Computed values

formula  symmetry  method  remark  formation energy [eV per atom]  experiment
Y5NiSe4  I4/m  r²SCAN+rVV10  -  -1.7  -
ordered Mg0.5Cd0.5S0.5Se0.5  P4/mmm  LDA  doubtful: it includes the strain energy of another functional's geometry  -0.9  -
Pb3O4  P42/mbc  r²SCAN+rVV10  -  -1.2  formation enthalpy = -171.7 kcal/mol (red lead, 298 K)
Tl7InTe4  P3m1  mBEEF  doubtful: it includes the strain energy of another functional's geometry  -0.3  -
Sr2SbBr  R-3m  LAK  doubtful: it includes the strain energy of another functional's geometry  -1.7  -
KNa2YCl6  R-3  PET-MAD-S 1.6+D3(BJ) (machine-learned potential)  -  -2.4  -
V3Rh2Pt  P4/mmm  HSE06  doubtful: it includes the strain energy of another functional's geometry  -0.5  -
Sc4IrCu2In  R-3m  PET-OMat-S (machine-learned potential)  -  -0.5  -
HfZrTa2Se8  C2/m  BEEF-vdW  doubtful: it includes the strain energy of another functional's geometry  -1.0  -
RuRhCo3  Cm  WC  doubtful: it includes the strain energy of another functional's geometry  0.1  -
ScGeNbO6  P42nm  r2SCAN  -  -2.8  -
Ga2AlB2As5  R3m  r²SCAN+SOC  doubtful: it includes the strain energy of another functional's geometry  -0.2  -
Na2PbI4  Cmmm  r²SCAN+rVV10+SOC  -  -1.3  -
K3Na3AsP2H3  R3  PET-MAD-S 1.6 (machine-learned potential)  -  -0.4  -
Ca3InO  Pm-3m  r2SCAN  -  -1.6  -
Ti2AgAu3  Imma  PBEsol  -  -0.3  -